According to transition-state theory on optB88-vdW//r²SCAN+rVV10, the reaction Ru(EtCp)2 → C14H17Ru* + H* (by C-H scission; Ru(EtCp)2 = bis(ethylcyclopentadienyl)ruthenium) at a full inhibitor layer of pivalic acid (bound by tBuCOOH → C5H9O2* + ½ H2; 3.8 per nm²), less one molecule per cell, on clean ruthenium (0001) surface (cell footprint 1.57 nm², gas pressure set to 10 Pa) (remark: not checked against measurements; a higher saddle may lie on the way; an unconfirmed saddle; the inhibitors move aside, over an unknown barrier; with estimated vibrations) has an Arrhenius activation energy of the reaction from the adsorbed state at 250 °C of 0.80 eV, a lg(k/s⁻¹) for the reaction starting from the adsorbed state, 250 °C of 5.1, a log10 of the rate constant of the reverse reaction in s⁻¹ at 250 °C of 7.3 and a log10 of the probability of reaction per gas-surface collision at 250 °C of -6.4.

According to RPBE//r²SCAN+rVV10, the reaction O-H* + SiMe3(NMe2) → O-SiMe3* + HNMe2 (first ligand exchange) on hydroxylated bixbyite In2O3(111), with 3.4 bridging OH per nm² (1.78 nm² cell) (remark: r2SCAN+rVV10 missed its lab check on barriers; a lower path may exist; the saddle may be that of another motion) has an energy barrier measured from the adsorbed state of 1.07 eV, an ETS − E(separated reactants) of 1.10 eV, a reverse activation energy from the adsorbed products of 0.91 eV and an overall activation energy, largest rise from any state to a later one, with desorption included of 1.10 eV.

At the PBEsol on r²SCAN+rVV10 geometries level, rock-salt-structured MgO with Mg-site Sr substitution (1 in 16 f.u.) (stress-free, space group Im-3m, pseudocubic axes a ≤ b ≤ c) (remark: this method missed its lab check) shows an a-axis high-frequency permittivity ε∞ of 3.29, an ε^∞_bb of 3.29 and an ε^∞_cc of 3.29.

At the PBEsol on HSE06 geometries level, F on O's site next to a vacancy of O in monoclinic ZrO2 in P21/c (charge 0, spin 1/2, on the O site with 4 Zr at a mean 2.21 Å and the O site with 3 Zr at a mean 2.09 Å, about C1 symmetry, nucleus: Zr with 6 O at 2.06 to 2.26 Å, 3.34 Å from the atom with the most spin) (remark: hardly checked against measurements for such a metal; much of the isotropic part may be the PAW potential's error; the isotropic part is numerically unsure by about 3 MHz; the orbital term is left out, and may be large; the isotropic part lacks core polarization) shows an isotropic hyperfine parameter a for zirconium-91 of -7.13 MHz.

At the r²SCAN level, interstitial H next to interstitial H in 2H-MoS2 in P63/mmc (2H polytype, at the measured lattice, charge 0, Ci symmetry, local vibrational mode: the 2nd highest of 4, mainly a rattling of the whole H2 molecule) shows a mode kinetic energy fraction on one of the two defect H atoms of 0.48, a fraction of the mode's kinetic energy on the other of the two defect H atoms of 0.47 and a vibration angle from the c-axis for one of the two defect H atoms of 8 °.

According to CCSD(T)//PBE0-D3(BJ), the gas-phase reaction ZnCl2(AsH3) → ZnCl2 + AsH3 (remark: not checked against measurements) has a ΔH_diss(298 K) of the bond of 28.6 kJ mol⁻¹.

At the ωB97X-D3(BJ) level, gaseous Si(NMe2)(OH) (name: (dimethylamido)(hydroxo)silicon) shows a r(Si-N) of 1.707 Å, a r(Si-O) of 1.673 Å and a ∠N–Si–O of 100 °.

According to scalar-relativistic LDA, an isolated system of one neutral carbon atom and one neutral copper atom (lowest potential curve found, separated-atom asymptote set to zero) (remark: not checked against measurements) has an interaction potential at an internuclear distance of 0.125 Å of 8455.3 eV, an interaction potential at an internuclear distance of 0.15 Å of 6122.2 eV, an interaction potential at an internuclear distance of 0.2 Å of 3470.6 eV, an interaction potential at an internuclear distance of 0.25 Å of 2134.1 eV, an interaction potential at an internuclear distance of 0.3 Å of 1405.9 eV and an interaction potential at an internuclear distance of 0.35 Å of 977.1 eV.